Crystal	Method	Remark	Ehrlich–Schwoebel barrier for exchange (step-descent saddle energy minus terrace saddle energy) [eV]
single Ru adatom at a square-microfacet (A-type) step on Ru(0001) with Ge occupying every third site along its edge	r2SCAN+rVV10	this method missed its lab check on barriers; functionals disagree on its spin; the slab's magnetism may be an artefact; the added element's arrangement is assumed	0.231